First-principles data

Within DFT-PBEsol, a two-dimensional crystal of CrAsS$_{4}$ (+1.5% in-plane biaxial strain) (remark: not the ground state) is found to have a work function φ of 5.81 eV.
A two-dimensional crystal of ZrSnSe$_{4}$ was studied in SCAN (remark: doubtful), where its work function φ equals 6.16 eV.
A two-dimensional crystal of ReSTe was studied in DFT-PBEsol (remark: doubtful), where its work function φ equals 3.87 eV.
A sheet of ReSSe was studied in WC (remark: doubtful), where its work function φ equals 4.29 eV.
Within DFT (LDA), a two-dimensional crystal of NbS$_{2}$ (+3% in-plane uniaxial strain perpendicular to the shortest lattice vector) is found to have a work function φ of 6.41 eV.
Within DFT-PBEsol, a two-dimensional crystal of WSeTe is found to have a work function φ of 4.61 eV.
Within DFT-PBE, a sheet of FeI2 is found to have a work function φ of 5.00 eV.
A two-dimensional crystal of VZrTiS$_{6}$ was studied in DFT-PBE, where its work function φ equals 5.89 eV.
Within rev-vdW-DF2, a sheet of SnIn2Se4 is found to have a work function φ of 5.45 eV.
A two-dimensional crystal of HfSTe was studied in RPBE (remark: doubtful), where its work function φ equals 4.57 eV.
Within DFT-PBEsol, a two-dimensional crystal of TiVSe$_{2}$Te$_{2}$ (remark: doubtful) is found to have a work function φ of 4.71 eV.
Within DFT-PBEsol, an isolated sheet of VTaAs2Br2 (remark: doubtful) is found to have a work function φ of 3.95 eV.
A two-dimensional crystal of ordered Hf$_{0.5}$Zr$_{0.5}$SnTe$_{4}$ was studied in DFT-PBEsol, where its work function φ equals 5.01 eV.
A two-dimensional crystal of ordered VS$_{1.5}$Se$_{0.5}$ was studied in DFT-PBEsol (remark: doubtful), where its work function φ equals 5.69 eV.
A two-dimensional crystal of VPS$_{4}$ was studied in r²SCAN+rVV10, where its work function φ equals 5.11 eV.
A two-dimensional crystal of GeSc$_{2}$S$_{2}$Te$_{2}$ (+2% in-plane biaxial strain) was studied in DFT-HSE06 (remark: doubtful), where its work function φ equals 5.01 eV.